Within diffusion Monte Carlo on cohesion (with LDA's fixed nodes, against r2SCAN+rVV10), Ba6ZrS8 [Fm-3m] is found to have a cohesive energy correction ΔE_coh from diffusion quantum Monte Carlo of -0.30 eV atom⁻¹.

Within diffusion Monte Carlo on cohesion (with LDA's fixed nodes, against r2SCAN), Al2SiTe [Pna21] is found to have a cohesive energy correction ΔE_coh from diffusion quantum Monte Carlo of 0.00 eV atom⁻¹.